Calculated properties

formula; method; result
rhombohedral Bi(0001)/trigonal Ta₂N(0001) junction; r2SCAN+rVV10; "ideal work of separation 2.36 J m-2; minimum atom–atom distance between film and substrate 2.93 angstrom; ΔΦ (Bi relative to Ta₂N) -0.728 eV"
orthorhombic Ca₃SiO(001)/cubic GaN(110) junction; r2SCAN+rVV10; "ideal work of separation 1.44 J m-2; minimum atom–atom distance between film and substrate 2.28 angstrom; interfacial dipole shift -2.02 eV"
tetragonal InGaSb₂(112) [zincblende (110)]/cubic Gd₂O₃(110) junction; r2SCAN+rVV10; "ideal work of separation 0.546 J m-2; minimum atom–atom distance between film and substrate 2.12 angstrom; interfacial dipole shift 1.18 eV"
I4/mmm In(101) on I4/mmm NbPd3(112), fit 3; r2SCAN+rVV10; "ideal work of separation 2.54 J m-2; minimum atom–atom distance between film and substrate 2.59 angstrom; ΔΦ (In relative to NbPd₃) -1.00 eV"